According to a mean-field microkinetic model on optB88-vdW//rev-vdW-DF2 (worse than guessing on published processes), W-on-W(110) thermal ALD (WF₆ → AlH₃(N(CH₃)₃)) (doses: 10 Pa for 2 s then 100 Pa for 10 s, with 5 s purges) (remark: this model missed its lab check; some by-products' volatility is assumed; saturation is unsure, as dense layers rebuild the surface; growth, with solid AlF3 favoured; the co-reactant alone keeps depositing its own metal) has a net per-cycle W growth at 100 °C of 1.3 atoms/nm².